formula  symmetry  case  theory  remark  result
near-interfacial V_O defect with one H atom added, a-SiO₂ on a-InGaZnO₄, model #2  -  at a depth of 1.8 Å in amorphous SiO₂ from interface 2  hybrid DFT (HSE06)  one site in one model; includes a wider rearrangement of the stack; not checked against measurements  hydrogen binding energy (positive when bound, relative to the free atom) for a charge-conserving reaction at q = +1 4.06 eV; detachment energy of hydrogen as a free atom when the Fermi level lies at the conduction band edge of amorphous InGaZnO₄ 3.30 eV
gas-phase ligand exchange between B(CH₃)₃ and AlCl₃ to form BCl(CH₃)₂ and Al(CH₃)Cl₂  -  -  r2SCAN-D4//ωB97X-D3(BJ)  not checked against measurements; the saddle lies below the separated products  ΔH‡(298 K) relative to separated reactants on the singlet surface 15.4 kJ/mol
surface reaction RuCl₂(CO)₃(ads) + Al(ads) → RuCl(CO)₃(ads) + AlCl(ads) on Ru(0001)  -  -  optB88-vdW//rev-vdW-DF2  the same calculation in rev-vdW-DF2 missed its lab check  barrier height from the separately adsorbed reactants 0.27 eV
4H-SiC  P63mc  Ti on Si's site, 4H polytype, charge -1, spin 1/2, on the quasi-cubic site of Si, about C1 symmetry, nucleus: Ti with 4 C at 2.02 to 2.12 Å, part of the defect and with the most spin  r2SCAN on HSE06 geometries  transition-metal guests' couplings missed their lab check; not fully relaxed; sensitive to the k-mesh; much of the isotropic part may be the PAW potential's error; the orbital term is left out, and may be large; in a test radical the isotropic part was over 25% off the all-electron value  isotropic HFCC of titanium-47 11.1 MHz